- Be<sub>2</sub>HgZnTe<sub>4</sub> [P3m1]: HSE06 formation energy from the elements -0.39 eV atom⁻¹
- LaZrSbO<sub>6</sub> [P312], N-for-O substitution, doped with 16.7% nitrogen: HSE06 a 5.480 Å, lattice parameter c 5.174 Å, average distance from the dopant site to its 2 nearest neighbors 2.141 Å, relative change in mean atomic volume 2.483 %
- KNaLaTaO<sub>5</sub> [P4/nmm]: r²SCAN0 theoretical largest E<sub>g</sub> near the Fermi energy 6.161 eV, theoretical gap between the highest occupied and lowest unoccupied levels 6.161 eV
- YScIrZn, film, in (110) orientation,, ca. 10 Å thick, outermost scandium exchanged for lutetium: r²SCAN density of states within about 0.2 eV of the Fermi energy 0.757 states/eV per atom